First-principles data

Crystal	Space group	Functional	Mean Y–neighbor distance (8 nearest neighbors) [Å]
Ce₂YCd₉	Immm, #71	DFT (PBEsol)	3.046
La₅YNi₄Au₄	P1̄, #2	r2SCAN meta-GGA	3.114